r2SCAN+rVV10 run on amorphous GeS2, reaction S-S + HCl → S-Cl + H-S of one molecule with one S-S bond, at one 2.06 Å bond picked for a low transition state, with the attacked S bonded to 1 S and 1 Ge, and the leaving S to 2 S at an angle of 107° to the bond (remark: this method missed its lab check on reaction energies; a learned potential made the glass) finished: reaction energy relative to the gas-phase molecule and the pristine glass (negative = exothermic) = 0.95 eV
RPBE//r2SCAN+rVV10 run on IrO₂ (110) surface, no adsorbates, etch step *OH + *OH → *O + H2O(g) (H2O forming from OH and a neighbouring OH; once the site has reacted with 2 HBr), surface area of 1.20 nm² per cell (remark: not checked against measurements; its electronic state is in doubt; other bonds change too; the initial surface may have a lower form) finished: ΔE_rxn (separated products, best site found) = 1.79 eV
optB88-vdW//rev-vdW-DF2 run on the reaction Al(CH3CH(CH2)CH3)(MeCp)* → Al(CH3CH(CH2)CH3)* + (MeCp)* on Al-terminated D023-ZrAl3(110) (remark: this method puts whole depositions too far uphill) finished: energy of reaction with all species adsorbed separately = -0.23 eV
rev-vdW-DF2 run on reaction Si₂H₆* + F* → SiH₃SiH₂* + HF* on Si/Ti-terminated C54-TiSi₂(131) (axes a < b < c) (remark: not checked against measurements; an adsorbate has partly split) finished: energy of reaction with all species adsorbed separately = 0.80 eV
rev-vdW-DF2 run on reaction cyclo[C(CH3)N(CH3)SiH2N(CH3)]* → SiH2N(C(CH3)(NCH3))(CH3)* on Ni/Si-terminated NiSi(010) (axes b < a < c) (remark: not checked against measurements) finished: energy of reaction with all species adsorbed separately = -0.09 eV
rev-vdW-DF2//r2SCAN+rVV10 run on Ge(110) whose top-layer Ge atoms each carry one H, etch step (*Ge)(*GeH)GeI2 + I(g) → (*GeH)GeI3 + *Ge• (I• breaking the Ge-Ge back bond; once the site has reacted with 1 HI), surface area of 1.36 nm² per cell (remark: not checked against measurements; without the halogen atom's spin-orbit coupling) finished: energy change from the separated reactants to the product = -2.07 eV
HSE06-D3(BJ)//r2SCAN+rVV10 run on OH-terminated anatase TiO₂(001) with 4.7 terminal OH groups per nm², reaction O-TiCl3* + O → O-TiOCl2* + Cl (ligand's substitution by a radical; following O-H* + TiCl4 → O-TiCl3* + HCl; the grafted Ti is bonded to one O and one OH of the surface), A = 1.28 nm² per surface cell (remark: not checked against measurements) finished: reaction energy with both reactants and products at infinite separation = -0.11 eV
rev-vdW-DF2 run on H transfer from adsorbed H₂O₂ to adsorbed acac, giving Hacac* + OOH*, on Cu(111), Hacac: acetylacetone (enol), acac: acetylacetonate (remark: not checked against measurements) finished: energy of reaction with all species adsorbed separately = -0.20 eV